Simulation summary

| crystal | space group | method | shear modulus G [GPa] | Young's modulus [GPa] |
|---|---|---|---|---|
| La2MnGa10 | I4/mmm | DFT (PBEsol) | 31 | 82 |
| K$_2$O$_2$STi | Cmcm | r²SCAN+rVV10 | 26.5 | 66.2 |
| GeLi$_2$S$_3$ | Cmc2$_1$ | DFT (r2SCAN) | 18 | 46 |
| lithium bismuth selenide Li$_2$Bi$_4$Se$_7$ | R-3m | r²SCAN+rVV10 | 12 | 31 |
| Co7Ge2 | Im-3m | DFT (r2SCAN) | 79 | 208 |
| thallium tin antimonide TlSn$_2$Sb | Pmmn | r²SCAN+rVV10 | 18 | 47 |
| Li3Fe2(PO4)3 | R-3 | r²SCAN+U | 53 | 135 |
| Ca3PtAs2 | Pnma | DFT (r2SCAN) | 32 | 80 |